DFT results

AM05 run on rutile HfO2 (remark: doubtful: it includes the strain energy of another functional's geometry) finished: relative energy vs. the C2/m polymorph = -18.50 meV atom⁻¹
PET-OMat-S (machine-learned potential) run on tetragonal TiZrN2 (P4/mmm, #123) finished: relative energy vs. the C2/m polymorph = 20.79 meV atom⁻¹